According to HISS, PuSi2 in Cmmm has a computed band-gap energy of 0.00 eV. At the HSE06 level, Mg2AgAlTe4 in I-42m (-1.5% biaxial strain in the (100) plane, other dimensions held) shows a computed band-gap energy of 2.74 eV.